HSE06 gives ferroelectric LiNbO3 (space group R3c) a computed energy band gap of 5.03 eV. In the lab, it shows a band gap of 4.0 eV (approximate).